DFT results

| crystal | space group | theory | result |
|---|---|---|---|
| Hf₂(CN₂)N₂ | P3̄m1, #164 | a fit to the RPA's screening (on r2SCAN's bands) | reciprocal screening length 1.42 Å⁻¹ |
| BaSrPtZn | R3m | DFT (r2SCAN) | net magnetic moment μ 0.0 μ_B/atom |
| Ag₂BeSiS₄ | I4̄, #82 | an optimally tuned hybrid (PBE-based) | tuned fraction of short-range exact exchange 29.7 %; Wannier spread Ω of the orbital used for tuning 2.06 Å² |
| grossite (CaAl₄O₇) | - | hybrid DFT (HSE06) | lattice thermal conductivity (LTC) along the highest-LTC direction, HSE06-BTE, 300 K 12.24 W/m·K |
| YMoO3 | Pnma | r2SCANh | calculated minimum direct band gap 2.53 eV; calculated band gap with SOC 2.53 eV; mass density 6.38 g/cm3 |
| Sr2Ni5Zn5 | Cmmm | DFT (r2SCAN) | cell volume per atom 16 Å^3/atom |
| Na₂Mn₃O₇ | P1̄, #2 | DFT (r2SCAN) | maximum local magnetic moment 2.41 μ_B; μ0M 0.00 T; ferromagnetic stabilization energy relative to the lowest competing magnetic order -13 meV per magnetic atom |
| (011̄5) Ir₃Au₂ surface | R3̄m, #166 | DFT (r2SCAN) | E_vac − EF 5.4 eV |